Task: estimate the r2SCAN+rVV10 result for a Cl atom (in Cl2Mo; bonded to Mo, and to Mo of the surface) of the adsorbed product of the step MoCl3* → MoCl2* + Cl* (earlier: MoCl5 dissociates at its bond to Cl, then the fragment gives Cl to the face) on clean (110) surface of molybdenum (at a coverage of 0.89/nm²) (remark: the product may have lower forms).
Answer: Cl-Mo bond distance 2.40 Å, r(Cl_ads–Mo_surf) 2.57 Å and height above the topmost non-hydrogen atom of the adsorbate-free surface 2.6 Å

Q: What does r2SCAN+rVV10 give for a Cl atom (in ClMoO2; bonded to Mo) of the adsorbed product of the step Si-H* + MoO2Cl2 → Si-MoO2Cl* + HCl on Si(100)-(2×1), with one H on each dimer atom (coverage 0.85 per nm²) (remark: the product may have lower forms)?
A: The Cl-Mo bond distance is 2.26 Å and the height above the topmost non-hydrogen atom of the adsorbate-free surface is 2.8 Å.

Q: What does r2SCAN+rVV10 give for a Cl atom (bonded to Mo, and to Ru of the surface) of intact adsorbed MoOCl4 on 0.25 ML O(hcp)/Ru(0001)-(2×2) (at a coverage of 0.99/nm²) (remark: at best metastable, as a reacted form is lower)?
A: The Cl-Mo bond distance is 2.65 Å, the r(Cl_ads–Ru_surf) is 2.45 Å and the height above the topmost non-hydrogen atom of the adsorbate-free surface is 1.2 Å.

Q: What does r2SCAN+rVV10 give for a Cl atom (bonded to Mo, and to 2 Co of the surface) of intact adsorbed MoO2Cl2 on bare Co(0001) (coverage 1.19 per nm²) (remark: partly dissociated, with a bond stretched by over 18%; at best metastable, as a reacted form is lower)?
A: The Cl-Mo bond distance is 2.66 Å, the shortest Cl–Co bond length to the surface is 2.36 Å, the Cl-Co bond length to surface (max) is 2.39 Å and the height above the topmost non-hydrogen atom of the adsorbate-free surface is 2.0 Å.

Task: estimate the r2SCAN+rVV10 result for a Cl atom (in Cl3MoO; bonded to Mo, and to Al of the surface; one of 3 alike) of the adsorbed product of the step MoOCl4 → MoOCl3* + Cl* on clean (111) surface of aluminum (at a coverage of 0.91/nm²) (remark: the product may have lower forms).
Answer: Cl-Mo bond distance 2.47 Å, r(Cl_ads–Al_surf) 2.34 Å and height above the topmost non-hydrogen atom of the adsorbate-free surface 2.6 Å

Q: What does r2SCAN+rVV10 give for a Cl atom (in ClMoO2; bonded to Mo, and to Zn of the surface) of the adsorbed product of the step MoO2Cl2 → MoO2Cl* + Cl* on bare (10$\bar{1}$0) facet of hexagonal wurtzite ZnO (at a coverage of 0.75/nm²) (remark: the product may have lower forms)?
A: The Cl-Mo bond distance is 2.46 Å, the r(Cl_ads–Zn_surf) is 2.35 Å and the height above the topmost non-hydrogen atom of the adsorbate-free surface is 2.0 Å.

Q: What does r2SCAN+rVV10 give for a Cl atom (in ClMoO2; bonded to Mo) of reacted MoO2Cl2 (split into ClMoO2 (on Hf and O) and Cl (on Hf)) on amorphous HfO2 with 6.7 F per nm² (coverage 0.84 per nm²) (remark: one small patch, and a learned potential made the glass; the surface is metastable, as it has a lower form; other products may be lower)?
A: The Cl-Mo bond distance is 2.24 Å and the height above the topmost non-hydrogen atom of the adsorbate-free surface is 1.1 Å.

Task: estimate the r2SCAN+rVV10 result for a Cl atom (bonded to Mo) of intact adsorbed MoOCl4 on clean RuAl(110) (at a coverage of 1.00/nm²) (remark: at best metastable, as a reacted form is lower).
Answer: Cl-Mo bond distance 2.30 Å and height above the topmost non-hydrogen atom of the adsorbate-free surface 4.4 Å